First-principles data

| Formula | Space group | System | Method | Surface energy [J/m2] |
|---|---|---|---|---|
| HfIn2 | I41/amd | (001) surface, 6.7 Å film | r²SCAN | 1.25 |